Computed values

crystal  system  method  remark  FK-model line energy of a shear stacking boundary [eV/nm]  γDW (tensile, Frenkel-Kontorova) [eV/nm]  tensile soliton width (Frenkel-Kontorova model) [nm]
parallel MoSi2N4 bilayer sliding from AbBcBbA BcCaCcB to AbBcBbA CaAbAaC stacking  strain: +4% biaxial, stacking order: bottom → top, anions: uppercase  optB86b-vdW  not checked against measurements  1.670  2.668  9.77
two WSSe layers sliding from AbA BcB to AbA CaC stacking, the top one S-W-Se and the bottom one Se-W-S from below  strain: +4% biaxial, stacking order: bottom → top, anions: uppercase  rev-vdW-DF2  not checked against measurements; sensitive to the choice of valence shells  0.912  1.443  5.55
a bilayer of GaSe-type GaInTe2 (Te-Ga-In-Te from the bottom) on GaSe-type GaInTe2 (Te-In-Ga-Te from the bottom) sliding from AbbA BccB to AbbA CaaC stacking  sites lettered from the bottom, anions in capitals  rev-vdW-DF2  not checked against measurements; sensitive to the choice of valence shells  0.695  1.123  5.42
α-In2Se3-prototype In2S3 bilayer (top layer fourfold side up, bottom layer fourfold side down) sliding from AbBcA BaCcB to AbBcA CbAaC  strain: -4% biaxial, stacking order: bottom → top, anions: uppercase  rev-vdW-DF2  not checked against measurements; a layer's own planes slip at some shifts, so it may keep its form only by symmetry  0.644  1.225  7.09